DFT results

cyclo[CCCHCHCHCH] adsorbed on Si-terminated tetragonal WSi2(112) precovered with 14.5 Si per nm², 1.24 nm² cell by rev-vdW-DF2 (remark: the surface itself rearranges; an adsorbed state may be short-lived; the search may have missed a lower arrangement of the layer) -> net adsorbate charge (Bader partitioning of the electron density) -1.33 e, ΔWF on adsorption -0.43 eV, highest harmonic wavenumber of the adsorbate 3097 cm^-1
SiMe3Cl adsorbed on TiN(111), with a full layer of F in the places of the next N, coverage 1.08 per nm², intact by r²SCAN+rVV10 (remark: an idealized termination; at best metastable, as a reacted form is lower in r2SCAN+rVV10) -> Bader net charge on the adsorbed molecule or its fragments 0.02 e, adsorbate-induced work-function shift, Δφ -0.34 eV
HCOO adsorbed on Ru(10-15) precovered with 8.9 O per nm², 1.35 nm² cell by rev-vdW-DF2 (remark: the search may have missed a lower arrangement of the layer) -> net adsorbate charge (Bader partitioning of the electron density) -0.44 e, ΔWF on adsorption -0.21 eV, highest harmonic wavenumber of the adsorbate 2964 cm^-1
adsorbed HCOO on Ir(211) with preadsorbed F at 12.8 atoms/nm², 1.09 nm² cell by rev-vdW-DF2 -> net adsorbate charge (Bader partitioning of the electron density) -0.32 e, ΔWF on adsorption -0.49 eV, highest harmonic wavenumber of the adsorbate 2999 cm^-1
SiH2I2* on Si-terminated RhSi(011) (MnP prototype, b < a < c) at a preadsorbed F coverage of 10.1 nm⁻², 1.58 nm² cell by rev-vdW-DF2 (remark: the surface itself rearranges; the layer rearranges into a lower form than its reference; the layer has a lower arrangement that the search missed; may include a further rebuilding of the surface) -> net adsorbate charge (Bader partitioning of the electron density) 0.47 e, ΔWF on adsorption -0.87 eV, highest harmonic wavenumber of the adsorbate 2262 cm^-1
SiHMe3 adsorbed on fluorinated bixbyite In2O3(111), with 3.4 bridging F per nm², coverage 0.56 per nm², intact by r²SCAN+rVV10 (remark: at best metastable, as a reacted form is lower in r2SCAN+rVV10) -> Bader net charge on the adsorbed molecule or its fragments 0.10 e, vacuum-level change caused by the adsorbate -0.54 eV
iodine adatom on Si-terminated NiSi2(111) bearing 6.9 preadsorbed iodine atoms per square nanometre, 1.15 nm² cell by rev-vdW-DF2 -> net adsorbate charge (Bader partitioning of the electron density) -0.38 e, ΔWF on adsorption -0.07 eV, highest harmonic wavenumber of the adsorbate 128 cm^-1
AlMe2(OiPr) adsorbed on bare β-Ga2O3(010), coverage 0.73 per nm², intact by r²SCAN+rVV10 (remark: the surface is metastable, as it has a lower form; at best metastable, as a reacted form is lower in r2SCAN+rVV10) -> Bader net charge on the adsorbed molecule or its fragments 0.45 e, vacuum-level change caused by the adsorbate -0.71 eV
Mo((CH3)3CN)2Cl2 adsorbed on Mo(110) precovered with 9.1 O per nm², 1.75 nm² cell by rev-vdW-DF2 (remark: an adsorbed state may be short-lived; it may split as it lands) -> net adsorbate charge (Bader partitioning of the electron density) -1.36 e, ΔWF on adsorption -0.80 eV, highest harmonic wavenumber of the adsorbate 3071 cm^-1
SiHCl2 on Ru/Si-terminated RuSi(110) (CsCl type) with 14.4 Si/nm² precoverage, 0.97 nm² cell by rev-vdW-DF2 -> net adsorbate charge (Bader partitioning of the electron density) -0.24 e, ΔWF on adsorption 0.47 eV, highest harmonic wavenumber of the adsorbate 2134 cm^-1
GeH4 adsorbed on Ge(100)-(2×1), with one H on each dimer atom, coverage 0.78 per nm², intact by r²SCAN+rVV10 -> Bader net charge on the adsorbed molecule or its fragments -0.01 e, vacuum-level change caused by the adsorbate -0.02 eV
PH3 on β-Si3N4(10-10) with surface coverages of 4.5 NH2/nm² and 4.5 NH/nm², coverage 0.76 per nm², intact by r²SCAN+rVV10 -> Bader net charge on the adsorbed molecule or its fragments 0.00 e, vacuum-level change caused by the adsorbate 0.03 eV
CH3N(CH3)CH2CH2 adsorbed on Al-terminated Ni2Al3(10-11) by rev-vdW-DF2 -> net adsorbate charge (Bader partitioning of the electron density) -0.87 e, adsorbate-induced work function change, one adsorbate per 1.21 nm² -0.70 eV, highest harmonic wavenumber of the adsorbate 3034 cm^-1
SiH2I2 on Si-terminated TaSi2(10-12) with 6.5 I atoms per nm² preadsorbed, 1.53 nm² cell by rev-vdW-DF2 (remark: the surface itself rearranges; an adsorbed state may be short-lived; it may split as it lands; the search may have missed a lower arrangement of the layer) -> net adsorbate charge (Bader partitioning of the electron density) 0.01 e, ΔWF on adsorption -0.13 eV, highest harmonic wavenumber of the adsorbate 2195 cm^-1
CCO adsorbed on Al/Ru-terminated RuAl(110) by rev-vdW-DF2 -> net adsorbate charge (Bader partitioning of the electron density) -0.86 e, adsorbate-induced work function change, one adsorbate per 1.01 nm² 0.29 eV, highest harmonic wavenumber of the adsorbate 2068 cm^-1
SiHN(C(CH3)(NCH3))(CH3) adsorbed on Co/Si-terminated CoSi2(110) by rev-vdW-DF2 -> net adsorbate charge (Bader partitioning of the electron density) -0.94 e, adsorbate-induced work function change, one adsorbate per 1.21 nm² -0.77 eV, highest harmonic wavenumber of the adsorbate 3011 cm^-1
MoP(PF3)4 bound to the (001) face of β-Mo2N terminated by both molybdenum and nitrogen by rev-vdW-DF2 (remark: a pose with a barely broken bond is lower; some starts fell apart, so it may be short-lived) -> net adsorbate charge (Bader partitioning of the electron density) -1.27 e, adsorbate-induced work function change, one adsorbate per 1.62 nm² 0.69 eV, highest harmonic wavenumber of the adsorbate 855 cm^-1
N2H4 adsorbed on bare GaAs(110), coverage 0.74 per nm², intact by r²SCAN+rVV10 -> Bader net charge on the adsorbed molecule or its fragments 0.08 e, vacuum-level change caused by the adsorbate -0.44 eV
CH3/Al3Ti(110) (Al-terminated, Al precoverage 17.1 nm⁻²), 1.4 nm² cell by rev-vdW-DF2 -> net adsorbate charge (Bader partitioning of the electron density) -0.70 e, ΔWF on adsorption 0.04 eV, highest harmonic wavenumber of the adsorbate 3010 cm^-1
NbCl5 on Si-terminated NbSi2(10-12) with 3.3 preadsorbed N(CH3)2 per nm², 1.53 nm² cell by rev-vdW-DF2 (remark: the layer rearranges into a higher form than its reference, and a lower one may exist; the search may have missed a lower arrangement of the layer) -> net adsorbate charge (Bader partitioning of the electron density) -1.48 e, ΔWF on adsorption 0.75 eV, highest harmonic wavenumber of the adsorbate 319 cm^-1
Ti(N(CH3)2)2Cl2 adsorbed on Al-terminated γ-TiAl(110) precovered with 3.7 N(CH3)2 per nm², 1.37 nm² cell by rev-vdW-DF2 -> net adsorbate charge (Bader partitioning of the electron density) -0.06 e, ΔWF on adsorption 0.11 eV, highest harmonic wavenumber of the adsorbate 3030 cm^-1
atomic H adsorbed on Si-terminated IrSi(011) (axes b < a < c) precovered with 12.7 F per nm², 1.57 nm² cell by rev-vdW-DF2 (remark: the surface itself rearranges; the layer rearranges into a lower form than its reference; an adsorbed state may be short-lived; the layer has a lower arrangement that the search missed; the search may have missed a lower arrangement of the layer; may include a further rebuilding of the surface; the layer is metastable) -> net adsorbate charge (Bader partitioning of the electron density) -0.02 e, ΔWF on adsorption -0.02 eV, highest harmonic wavenumber of the adsorbate 2139 cm^-1
N2 on the Al/Co-terminated (110) surface of CoAl at an initial Al(CH3) coverage of 5.5 nm⁻², 0.91 nm² cell by rev-vdW-DF2 -> net adsorbate charge (Bader partitioning of the electron density) -0.38 e, ΔWF on adsorption 0.11 eV, highest harmonic wavenumber of the adsorbate 2074 cm^-1
CoCp2 adsorbed on Co/Si-terminated CoSi(100) precovered with 1.9 (Cp) per nm², 1.56 nm² cell by rev-vdW-DF2 -> net adsorbate charge (Bader partitioning of the electron density) 0.22 e, ΔWF on adsorption -0.80 eV, highest harmonic wavenumber of the adsorbate 3154 cm^-1